Calculated properties

[r2SCAN with spin–orbit coupling] austinite (CaZn(AsO4)(OH)): energy separation of the spin-split valence bands = 1 meV, magnitude of the conduction-band spin splitting = 0.00 meV